DFT results

At the HSE06 level, a neutral Hf(Rh) center in Hf2RhNiCu2Al2 (space group P-4m2, tetragonal) (32-atom supercell) shows a DOS within ~0.4 eV of EF of 0.429 states/eV per atom.
At the r2SCAN level, BiSbOS2 (space group Cm, monoclinic) shows an electron band mass of 0.54 mₑ.
According to HSE06, the Pd3Se4 (001) surface (space group C2/m, monoclinic) (t_film = 11.1 Å) (remark: doubtful: it includes the strain energy of another functional's geometry) has a surface energy per unit area of 0.84 J/m^2.
According to r2SCAN+D3(BJ)-ATM, Cd2Zn5S5Se2 (space group R3m, rhombohedral) has a calculated max. energy gap near EF of 1.859 eV and a calculated energy gap between occupied and unoccupied states of 1.859 eV.
According to HISS, Al substituting for Y (site 2 of 2) in Gd3YO6 (space group R-3) (1 in 4) has a calculated max. energy gap near EF of 6.201 eV, a calculated energy gap between occupied and unoccupied states of 6.201 eV, a total spin magnetic moment of the cell of 84 μB and a largest on-site spin moment of 6.923 μB.
At the PBEsol level, the La3Cu2 (101) surface (space group I4/mmm, tetragonal) (t_film = 10.7 Å) shows a DOS within ~0.2 eV of EF of 1.237 states/eV per atom.
At the WC level, a N(O) center (site 2 of 3) in BaSrRhO3 (space group C2/m, monoclinic) (substitution level 1/18) shows a DOS within ~0.4 eV of EF of 0.541 states/eV per atom.
At the GAM level, Pd substituting for Ni (next to 12 Ni) in Ni3Cu3Al2 (space group P3m1) (8.33% Pd) shows a DOS within ~0.4 eV of EF of 0.795 states/eV per atom, a spin polarization near EF of -50.03 %, a total spin magnetic moment of the cell of 5.62 μB and a largest on-site spin moment of 0.763 μB.